Computed values

V3Al [P4/mmm] (-2.4% biaxial strain in the (100) plane) was studied in MACE-MPA-0 (machine-learned potential), where its strain energy per atom equals 8.847 meV/atom and its average in-plane stress (σ_xx + σ_yy)/2 (tensile > 0) equals -4.330 GPa.
Within BLYP, BaAgGa3 [I4mm] (+1.6% biaxial strain in the (001) plane) (remark: doubtful) is found to have a strain energy per atom of 1.695 meV/atom.
Within DFT-HSE06, cubic antiperovskite Sr3PbO (-1% biaxial strain in the (110) plane) is found to have a strain energy per atom of 1.976 meV/atom and an average in-plane stress (σ_xx + σ_yy)/2 (tensile > 0) of -1.240 GPa.
hexagonal-diamond Ge [P63/mmc] (-2% uniaxial strain along [1-100]) was studied in DFT (LDA), where its strain energy per atom equals 3.734 meV/atom and its uniaxial tensile stress (negative in compression) equals -2.591 GPa.
AlAsO4 [I-4] (+2% biaxial strain in the (001) plane) was studied in CHGNet 0.3.0 (machine-learned potential), where its strain energy per atom equals 1.368 meV/atom and its average in-plane stress (σ_xx + σ_yy)/2 (tensile > 0) equals 0.677 GPa.
Within PET-OMat-S (machine-learned potential), ZrSi2CGe2 [Imm2] (+1.5% biaxial strain in the (100) plane) is found to have a strain energy per atom of 4.630 meV/atom and an average in-plane stress (σ_xx + σ_yy)/2 (tensile > 0) of 2.558 GPa.
Within PET-OMAD-S (machine-learned potential), Cs2AgRhCl6 [P-3m1] (+2% biaxial strain in the (10-10) plane, other dimensions held) is found to have a strain energy per atom of 1.539 meV/atom and an average in-plane stress (σ_xx + σ_yy)/2 (tensile > 0) of 0.412 GPa.
wurtzite ZnS (+2.25% shear strain between [0001] and [1-100]) was studied in DFT-PBEsol, where its strain energy per atom equals 0.869 meV/atom and its tangential stress equals 0.643 GPa.
Within DFT (LDA), InGa3AsBi3 [Amm2] (-0.5% biaxial strain in the (001) plane) is found to have a strain energy per atom of 0.347 meV/atom and an average in-plane stress (σ_xx + σ_yy)/2 (tensile > 0) of -0.342 GPa.
Within DFT-r2SCAN, Rb2InBiI6 [R-3] (-3.6% biaxial strain in the (11-20) plane, other dimensions held) is found to have a strain energy per atom of 8.565 meV/atom and an average in-plane stress (σ_xx + σ_yy)/2 (tensile > 0) of -0.945 GPa.
Sc2InGaO6 [P-3m1] (-1% uniaxial strain along [0001]) was studied in MACE-MPA-0 (machine-learned potential), where its strain energy per atom equals 0.806 meV/atom and its uniaxial tensile stress (negative in compression) equals -2.050 GPa.
InAl4As2Sb3 [Cm] (+2% uniaxial strain along [010]) was studied in DFT-PBEsol, where its strain energy per atom equals 2.614 meV/atom and its uniaxial tensile stress (negative in compression) equals 1.519 GPa.
Within DFT-PBEsol, delafossite AgAlO2 [R-3m] (-0.8% biaxial strain in the (0001) plane) is found to have a strain energy per atom of 1.871 meV/atom and an average in-plane stress (σ_xx + σ_yy)/2 (tensile > 0) of -3.063 GPa.
Within DFT (LDA), BSi2P [I-42d] (+1.2% uniaxial strain along [100]) is found to have a strain energy per atom of 1.251 meV/atom and a uniaxial tensile stress (negative in compression) of 2.288 GPa.
Within DFT-PBEsol, Ga3VO7 [R3m] (+2% biaxial strain in the (11-20) plane, other dimensions held) is found to have a strain energy per atom of 9.581 meV/atom and an average in-plane stress (σ_xx + σ_yy)/2 (tensile > 0) of 6.196 GPa.
Within CHGNet 0.3.0 (machine-learned potential), SnS [Pnma] (-1.2% uniaxial strain along [001]) (remark: doubtful: it relaxed to a cell whose proportions differ from the given one's by over 8%) is found to have a strain energy per atom of 0.120 meV/atom and a uniaxial tensile stress (negative in compression) of -0.118 GPa.